At the r²SCAN level, hexagonal Li3N(10-10) surface (space group P6/mmm) (15.6 Å film) (remark: doubtful: it includes the strain energy of another functional's geometry) shows a specific surface energy of 0.56 J/m².
At the r²SCAN level, rhombohedral Li4Au2GaAs (space group R3m) shows a N(E) within ~0.4 eV of EF of 0.216 states/eV per atom.
According to LDA, trigonal ordered Sn0.25Si0.75C (space group P3m1) (under -1.5% of biaxial strain in the (0001) plane (on the ordered crystal's own axes)) has a calculated largest spacing between adjacent energy levels near the Fermi level of 0.806 eV and a calculated electronic gap between occupied and empty levels of 0.806 eV.
According to SevenNet-l3i5 (machine-learned potential), MoSi2-type Hf2Cu(001) surface (space group I4/mmm) (11.2 Å film) has a specific surface energy of 1.66 J/m².
According to HSE06@PBE, MgZnCd2O4 (space group Cmc21) has a calculated energy gap of 2.08 eV.
At the GGA-PBEsol level, tetragonal V2FePd(110) surface (space group P4/mmm) (7.6 Å film) (remark: doubtful) shows a N(E) within ~0.2 eV of EF of 1.099 states/eV per atom.
According to GGA-PBE, monoclinic ordered RuGe0.5Si0.5(100) surface (space group P21) (14.3 Å film) (remark: doubtful: it includes the strain energy of another functional's geometry) has a specific surface energy of 1.72 J/m².
At the PBE0@PBE level, the (010) surface of HfZrO4 (space group P21/m) (7.1 Å film) shows an ionisation energy of 7.40 eV.
According to GGA-PBEsol, In2GaSb3 (space group P3m1) has a ΔHf of -0.09 eV atom⁻¹.
At the r²SCAN level, a gold dopant on an iron site (next to 4 Co, 4 Fe and 4 Ni) in tetragonal Fe5Co2PtNi2 (space group P4mm) (20% Au) (remark: doubtful: it relaxed to a cell whose proportions differ from the given one's by over 8%) shows a N(E) within ~0.4 eV of EF of 0.617 states/eV per atom, a DOS spin polarization near EF of -57.45 %, a net magnetic moment of the simulation cell (spin only) of 17.79 Bohr magnetons and a largest single-site spin moment (m_max) of 3.265 Bohr magnetons.
At the LDA level, a sheet of BiSb3Te6 (space group Pm) (2 layers) shows an electron affinity χ of 4.61 eV.
According to GGA-PBEsol, monoclinic PdNi5 (space group P2/m) has a lowest zone-center optical phonon frequency (negative if imaginary) of 103.4 cm-1.